DFT results

## bare Au(111), ordered monolayer of the thiol C2H6S (R-SH → RS* + ½ H2, R = ethyl), 5.49 molecules per nm², 2 per cell
rev-vdW-DF2 results
remark: this kind of calculation missed its lab check; without the metal adatoms that real thiolates bind; without the herringbone reconstruction
height of the monolayer's topmost atom above that of the uncoated surface, excluding hydrogen atoms: 4.4 Å

## α-Al2O3(0001) (hydroxylated, 15.3 μ-OH/nm²), ordered monolayer of the aminosilane C8H21NSi (O-H* + R-SiMe2(NMe2) → O-SiMe2R* + HNMe2, R = butyl), Γ = 2.04 molecules nm⁻², 2/cell
rev-vdW-DF2 results
remark: this kind of calculation missed its lab check
height of the monolayer's topmost atom above that of the uncoated surface, excluding hydrogen atoms: 5.0 Å

## clean monoclinic WO3(001), ordered monolayer of the phosphonic acid C11H25O3P (R-PO(OH)2 → RPO3H* + H*, R = undecyl, H* on a surface anion), Γ = 1.84 molecules nm⁻², 1/cell
rev-vdW-DF2 results
remark: this kind of calculation missed its lab check; protons moved, so the layer isn't quite the equation's product
height of the monolayer's topmost atom above that of the uncoated surface, excluding hydrogen atoms: 6.4 Å

## bare W(110), ordered monolayer of the alkyne C12H5F17 (R-C≡CH → RCC* + ½ H2, R = 1H,1H,2H,2H-perfluorodecyl), 3.54 molecules per nm², 1 per cell
rev-vdW-DF2 results
remark: this kind of calculation missed its lab check
height of the monolayer's topmost atom above that of the uncoated surface, excluding hydrogen atoms: 14.1 Å

## clean TiN(100), ordered monolayer of the carboxylic acid C5H10O2 (R-COOH → RCOO* + ½ H2, R = butyl), Γ = 3.74 molecules nm⁻², 1/cell
rev-vdW-DF2 results
remark: this kind of calculation missed its lab check
height of the monolayer's topmost atom above that of the uncoated surface, excluding hydrogen atoms: 5.9 Å

## clean Ru(0001), ordered monolayer of the phosphonic acid C8H19O3P (R-PO(OH)2 → RPO3H* + ½ H2, R = octyl), Γ = 3.17 molecules nm⁻², 1/cell
rev-vdW-DF2 results
remark: this kind of calculation missed its lab check
height of the monolayer's topmost atom above that of the uncoated surface, excluding hydrogen atoms: 9.4 Å

## clean Mo(110), ordered monolayer of the amine C12H27N (R-NH2 → RNH2*, R = dodecyl), Γ = 4.77 molecules nm⁻², 1/cell
rev-vdW-DF2 results
remark: this kind of calculation missed its lab check
height of the monolayer's topmost atom above that of the uncoated surface, excluding hydrogen atoms: 15.5 Å

## low-cristobalite SiO2(101) with single (non-geminal) silanols at an areal density of 4.9 nm⁻², ordered monolayer of the silanetriol C8H20O3Si (O-H* + R-Si(OH)3 → O-Si(OH)2R* + H2O, R = octyl), Γ = 4.9 molecules nm⁻², 2/cell
rev-vdW-DF2 results
remark: this kind of calculation missed its lab check; the silanes aren't cross-linked
height of the monolayer's topmost atom above that of the uncoated surface, excluding hydrogen atoms: 11.7 Å

## clean monoclinic HfO2(001), ordered monolayer of the phosphonic acid C18H39O3P (R-PO(OH)2 → RPO3H* + H*, R = octadecyl, H* on a surface anion), Γ = 2.53 molecules nm⁻², 2/cell
rev-vdW-DF2 results
remark: this kind of calculation missed its lab check; protons moved, so the layer isn't quite the equation's product; includes a rearrangement of the surface
height of the monolayer's topmost atom above that of the uncoated surface, excluding hydrogen atoms: 12.2 Å

## clean Cu2O(111), ordered monolayer of the phosphonic acid C6H7O3P (R-PO(OH)2 → RPO3H* + H*, R = phenyl, H* on a surface anion), Γ = 4.84 molecules nm⁻², 3/cell
rev-vdW-DF2 results
remark: this kind of calculation missed its lab check; a non-stoichiometric surface may be more stable; not every molecule is bonded to the surface; protons moved, so the layer isn't quite the equation's product; includes a rearrangement of the surface
height of the monolayer's topmost atom above that of the uncoated surface, excluding hydrogen atoms: 6.9 Å

## bare Co(0001), ordered monolayer of the carboxylic acid C13H26O2 (R-COOH → RCOO* + ½ H2, R = dodecyl), 4.76 molecules per nm², 1 per cell
rev-vdW-DF2 results
remark: this kind of calculation missed its lab check
height of the monolayer's topmost atom above that of the uncoated surface, excluding hydrogen atoms: 15.5 Å

## clean Ag(111), ordered monolayer of the phosphonic acid C18H39O3P (R-PO(OH)2 → RPO3H* + ½ H2, R = octadecyl), Γ = 4.63 molecules nm⁻², 1/cell
rev-vdW-DF2 results
remark: this kind of calculation missed its lab check
height of the monolayer's topmost atom above that of the uncoated surface, excluding hydrogen atoms: 21.3 Å

## clean Cu(111), ordered monolayer of the carboxylic acid C12H25NO2 (R-COOH → RCOO* + ½ H2, R = 11-aminoundecyl), Γ = 4.55 molecules nm⁻², 1/cell
rev-vdW-DF2 results
remark: this kind of calculation missed its lab check
height of the monolayer's topmost atom above that of the uncoated surface, excluding hydrogen atoms: 14.7 Å

## bare anatase TiO2(101), ordered monolayer of the thiol C10H5F17S (R-SH → RS* + H*, R = 1H,1H,2H,2H-perfluorodecyl, H* on a surface anion), 2.07 molecules per nm², 2 per cell
rev-vdW-DF2 results
remark: this kind of calculation missed its lab check; protons moved, so the layer isn't quite the equation's product
height of the monolayer's topmost atom above that of the uncoated surface, excluding hydrogen atoms: 9.4 Å

## 4H-SiC(0001), with one OH on each top Si atom, ordered monolayer of the aminosilane C22H49NSi (O-H* + R-SiMe2(NMe2) → O-SiMe2R* + HNMe2, R = octadecyl), Γ = 3.05 molecules nm⁻², 1/cell
rev-vdW-DF2 results
remark: this kind of calculation missed its lab check; on the hexagonally stacked one of this polytype's two terraces
height of the monolayer's topmost atom above that of the uncoated surface, excluding hydrogen atoms: 16.5 Å

## Si(111), with one H on each top Si atom, ordered monolayer of the alkene C14H28 (Si-H* + R-CH=CH2 → Si-CH2CH2R*, R = dodecyl), 3.13 molecules per nm², 2 per cell
rev-vdW-DF2 results
remark: this kind of calculation missed its lab check
height of the monolayer's topmost atom above that of the uncoated surface, excluding hydrogen atoms: 11.3 Å